Calculated properties

Nd3GaO6 (space group Cmc21) by r2SCANh (remark: 4f levels left out) → theoretical E<sub>g</sub> (direct) 5.31 eV, theoretical E<sub>g</sub> (with SOC) 5.14 eV
Pb<sub>2</sub>Pr<sub>4</sub>I<sub>3</sub> (space group P-3m1) by DFT (r2SCAN) → r2SCAN product λ⟨ω²⟩ of EPC constant and mean square phonon frequency 31 meV², logarithmic average phonon frequency ω<sub>log</sub> in r2SCAN 8.4 meV
CsCrN<sub>2</sub> (space group Fd-3m), (110) surface plane by DFT (r2SCAN) → work function Φ 1.6 eV
ScGa(BO3)2 (space group R-3) by DD-r2SCANH with spin-orbit coupling → excess of the smallest direct bandgap over the fundamental bandgap at the DD-r2SCANH level 0.17 eV
CuZr<sub>2</sub>S<sub>4</sub> (space group Fd-3m) by r2SCAN+rVV10 → incompressibility 99 GPa
LaCuOS (space group P4/nmm) by HSE06+D3 → formation energy from the elements -2.3 eV/atom
Er3AlC (space group Pm-3m), (210) surface by DFT (r2SCAN) → γ<sub>surf</sub> 1.7 J/m^2
Cu3MgFe2O8 (space group C2/m), temperature: 300 by Boltzmann equation in the hybrid HSE06 → average phonon broadening relative to mode frequency at 300 K from the BTE with the HSE06 hybrid functional 0.88 %, ratio of coherences' conductivity κ<sub>C</sub> to total lattice thermal conductivity at 300 K (Boltzmann equation, HSE06) 1.47 %
monoclinic Ba<sub>2</sub>TiO<sub>4</sub> by DFT (r2SCAN) → incompressibility 70 GPa
CuPt-ordered In2SbAs (space group R3m), (10-11) surface by r2SCAN+rVV10 → γ<sub>surf</sub> 0.7 J/m^2
Rb2InTe2 (space group P21/c) by r2SCAN+rVV10 → incompressibility 15 GPa
Cd<sub>3</sub>(AsO<sub>4</sub>)<sub>2</sub> (space group P2<sub>1</sub>/c) by r2SCAN+rVV10 → shear elastic modulus 29 GPa, Young's modulus E 78 GPa
LiInF<sub>4</sub> (space group Pbcn) by hybrid DFT (HSE06) → theoretical band gap E<sub>g</sub> 6.6 eV
HfS2 (space group P-3m1) by DFT (r2SCAN) → incompressibility 28 GPa [experimental value: bulk modulus 31.9 GPa]
Au<sub>4</sub>SnO<sub>4</sub> (space group P4<sub>2</sub>/n) by DFT (r2SCAN) → aa component of the lattice thermal conductivity tensor at 300 K (BTE with r2SCAN force constants) 0.99 W m⁻¹ K⁻¹, lattice contribution to the thermal conductivity along b at 300 K (Boltzmann transport, r2SCAN meta-GGA) 0.99 W m⁻¹ K⁻¹, lattice thermal conductivity along [001] at 300 K obtained by solving the BTE with r2SCAN force constants 0.95 W m⁻¹ K⁻¹, thermal-conductivity-weighted median phonon mean free path at 300 K from r2SCAN BTE calculations 7.4 nm, lattice contribution to the thermal conductivity at 300 K (directional average, single isotope per element, r2SCAN + BTE) 0.98 W m⁻¹ K⁻¹, four-phonon contribution to the total scattering rate of heat-carrying phonons at 300 K (BTE, r2SCAN) 17.7 %
Ti<sub>6</sub>ON<sub>5</sub> (space group C2/m) by anisotropic Eliashberg theory in r2SCAN → anisotropic Eliashberg T<sub>c</sub> (r2SCAN) 18.3 K
Mo<sub>3</sub>Sb<sub>7</sub> (space group Im-3m), (110) surface plane by DFT (r2SCAN) → γ<sub>surf</sub> 1.0 J/m^2
SnGe<sub>2</sub>Si (space group I-42d) by perturbation theory (r2SCAN) → high-frequency dielectric constant used as input to AMSET 16.2
ScAsS (space group Pnma), (211) surface plane by r2SCAN+rVV10 → γ<sub>surf</sub> 0.8 J/m^2
Mg<sub>2</sub>HgF<sub>6</sub> (space group P4<sub>2</sub>/mnm), (103) surface plane by DFT (r2SCAN) → γ<sub>surf</sub> 0.6 J/m^2
CaNiSi2O6 (space group C2/c) by r2SCAN+U → formation energy from the elements -2.9 eV/atom
CaCu<sub>3</sub>Fe<sub>2</sub>Sb<sub>2</sub>O<sub>12</sub> (space group Pn-3) by Boltzmann equation in r2SCAN+U (remark: without scattering by spins) → κ<sub>lat</sub> anisotropy ratio (max/min) at 300 K from BTE calculations using r2SCAN with a Hubbard U correction 1.00, lattice thermal conductivity along the least conductive direction at 300 K (BTE, r2SCAN+U) 8.25 W m⁻¹ K⁻¹, r2SCAN+U BTE lattice thermal conductivity κ<sub>lat</sub> at 300 K, averaged over x, y and z 8.25 W m⁻¹ K⁻¹, average lattice thermal conductivity at 300 K for a grain size of 20 nm (r2SCAN+U) 3.03 W m⁻¹ K⁻¹
CdAlSbTe (space group R3m), temperature: 300, carriers: holes, doping: 19 by DFT (r2SCAN) → best-to-worst-axis S²σ ratio at 300 K from AMSET, at the hole concentration that maximises the best-axis S²σ 2.2, maximum p-type thermoelectric figure of merit at 300 K (assumed κ<sub>L</sub>) 0.54
ZnPo (space group F-43m) by DFT (r2SCAN) → shear elastic modulus 20 GPa, Young's modulus E 51 GPa